Computed values

## OY4 (space group Pm-3m), N-for-O substitution (N(O)), 1/8 substitution
DFT-LDA results
density of states within about 0.4 eV of the Fermi level: 1.198 states/eV per atom